{"compound": "Pd2Ge", "space_group": "I4/mmm, tetragonal", "system": "gallium at the germanium position (Ga(Ge)), 1 out of 8", "method": "PBEsol", "average DOS within approximately ±0.4 eV of the Fermi level [states/eV per atom]": 0.427}
{"compound": "Fe5Co4Si3", "space_group": "Imm2", "method": "PBEsol", "formation energy [eV atom⁻¹]": -0.42}
{"compound": "Pt5S3Se6Te", "space_group": "P3m1, trigonal", "method": "HISS", "average DOS within approximately ±0.4 eV of the Fermi level [states/eV per atom]": 0.163}
{"compound": "VNbTi2O8", "space_group": "Imm2, orthorhombic", "method": "r2SCAN", "net magnetic moment μ [Bohr magnetons per atom]": 0.17}
{"compound": "CaRa2SeO6 (110) surface", "space_group": "Fm-3m, cubic", "system": "11.7 Å slab", "method": "PET-MAD-S 1.6 (machine-learned potential)", "surface formation energy [J m⁻²]": 1.41}
{"compound": "Y2Mg6Ca (11-20) surface", "space_group": "P6/mmm, hexagonal", "system": "13.5 Å slab", "method": "optB88-vdW", "average DOS within approximately ±0.2 eV of the Fermi level [states/eV per atom]": 1.054}
{"compound": "Al4GaInAs6", "space_group": "Cm, monoclinic", "method": "PBEsol+D3(BJ)", "remark": "doubtful: it includes the strain energy of another functional's geometry", "E_mix (ref. InAl2As3 and GaAl2As3, both Imm2) [meV atom⁻¹]": 2.756}
{"compound": "ReW2NbSe8", "space_group": "Imm2, orthorhombic", "system": "neutral tungsten vacancy (V(W)), 24-atom host supercell, chemical potentials taken from the elemental phases", "method": "r2SCAN+rVV10", "remark": "doubtful: it includes the strain energy of another functional's geometry", "energy of formation [eV]": 4.65}
{"compound": "La2Pd6In", "space_group": "P-3m1", "method": "PET-MAD-S 1.6 (machine-learned potential)", "elastic modulus C44 [GPa]": 18.94, "VRH Poisson's ratio": 0.377, "longitudinal wave velocity of the polycrystalline aggregate [km s⁻¹]": 3.764, "transverse elastic wave velocity in the polycrystal [km s⁻¹]": 1.672, "Debye temperature derived from elastic moduli [K]": 206.5}
{"compound": "VSnInBr6", "space_group": "P312, trigonal", "method": "rev-vdW-DF2", "largest local magnetic moment (spin contribution) [μ_B]": 2.091}
{"compound": "MnPO4", "space_group": "Pnma", "method": "HSE06", "remark": "not the ground state; doubtful", "theoretical largest spacing between adjacent energy levels near the Fermi level [eV]": 1.993}
{"compound": "Cd2SSe", "space_group": "Cm, monoclinic", "system": "neutral sulfur vacancy (V(S)) (site 2 of 2), periodic cell with 32 atoms", "method": "HSE06", "theoretical largest spacing between adjacent energy levels near the Fermi level [eV]": 1.914, "theoretical gap between the highest occupied and lowest unoccupied levels [eV]": 1.914}
{"compound": "AlGa2AsSb2", "space_group": "Pm, monoclinic", "system": "silicon at the gallium position (Si(Ga)) (site 3 of 4), 1 out of 8", "method": "SevenNet-0 (machine-learned potential)", "substitution energy E_sub [eV]": 0.77}
{"compound": "Ni8PtCo4 (001) surface", "space_group": "C2/m, monoclinic", "system": "10.2 Å slab", "method": "HSE06", "work function [eV]": 3.86}
{"compound": "La5YIn6", "space_group": "C2/m", "system": "neutral In vacancy (next to 6 In, 7 La and 1 Y), 24-atom cell, from the pure elements", "method": "optPBE-vdW", "remark": "doubtful: it includes the strain energy of another functional's geometry", "energy of formation [eV]": 1.50}
{"compound": "TlCs2Cl5", "space_group": "I4mm, tetragonal", "system": "neutral cesium vacancy (V(Cs)), periodic cell with 32 atoms", "method": "r2SCAN+rVV10", "cell spin magnetic moment [μ_B]": 1, "largest local magnetic moment (spin contribution) [μ_B]": 0.062}